First-principles data

crystal  space group  case  theory  E_form at the VBM (q = +4) [eV]  E_form at the VBM (q = +3) [eV]  E_form at the VBM (q = +2) [eV]  E_form at the VBM (q = +1) [eV]  E_form at the VBM (q = 0) [eV]  E_form at the VBM (q = -1) [eV]
kyanite (Al2SiO5)  P-1  interstitial Si, in the growth that favours it most  r2SCAN with HSE06 band edges  -9.14  -4.87  -1.41  4.26  8.79  15.57